Compound & Symmetry & Case & Method & Anisotropic Eliashberg Tc with the r2SCAN functional (incl. SOC correction, if any) [K] \\
\hline
orthorhombic ScNi$_{2}$B$_{2}$C & Cmcm & - & anisotropic Eliashberg theory in r2SCAN & 0.0 \\
hexagonal Mg$_{3}$InB$_{4}$ & P$\bar{6}$m2 & spin-orbit: if heavy & anisotropic Eliashberg theory in r2SCAN & 9.2 \\
tetragonal Mg$_{2}$Ti$_{6}$Zn & I4/mmm & spin-orbit: if heavy & anisotropic Eliashberg theory in r2SCAN & 5.5 \\
cubic PdBe$_{2}$ & Fd$\bar{3}$m & spin-orbit: if heavy & anisotropic Eliashberg theory in r2SCAN & 5.3 \\
cubic CuBe$_{4}$Si & F$\bar{4}$3m & spin-orbit: if heavy & anisotropic Eliashberg theory in r2SCAN & 4.8 \\
hexagonal LaSi$_{2}$ & P6/mmm & spin-orbit: if heavy & anisotropic Eliashberg theory in r2SCAN & 12.9 \\
trigonal Ti$_{2}$Nb$_{2}$C$_{3}$Cl$_{2}$ & P$\bar{3}$m1 & spin-orbit: if heavy & anisotropic Eliashberg theory in r2SCAN & 8.7 \\
cubic CuSe$_{2}$ & Pa$\bar{3}$ & - & anisotropic Eliashberg theory in r2SCAN & 2.1 \\
Mg3Ti2AlB12 & P6mm & spin-orbit: if heavy & anisotropic Eliashberg theory in r2SCAN & 41.2 \\
tetragonal Nb$_{2}$MoAl & P4$_{2}$/mmc & spin-orbit: if heavy & anisotropic Eliashberg theory in r2SCAN & 18.6 \\
tetragonal AlTi$_{4}$N$_{5}$ & I4/mmm & spin-orbit: if heavy & anisotropic Eliashberg theory in r2SCAN & 16.4 \\
tetragonal YZr$_{2}$N$_{3}$ & I4/mmm & spin-orbit: if heavy & anisotropic Eliashberg theory in r2SCAN & 13.4 \\
cubic Y$_{3}$AlN & Pm$\bar{3}$m & - & anisotropic Eliashberg theory in r2SCAN & 0.0 \\
hexagonal LiNbB$_{4}$ & P6/mmm & spin-orbit: if heavy & anisotropic Eliashberg theory in r2SCAN & 0.0 \\
tetragonal Sc$_{8}$O$_{5}$N & P4/mmm & spin-orbit: if heavy & anisotropic Eliashberg theory in r2SCAN & 9.4 \\
Ba2AgO4 & I4/mmm & spin-orbit: if heavy & anisotropic Eliashberg theory in r2SCAN & 0.0 \\